{"compound": "A15 V3Ir", "system": "Pt_V, 1 in every 24 substituted", "method": "HSE", "energy of substitution [eV]": 0.5}
{"compound": "LaY5Sb6", "space_group": "C2/m, monoclinic", "method": "MS-PBEl", "remark": "doubtful: it includes the strain energy of another functional's geometry", "ΔEf [eV/atom]": -1.2}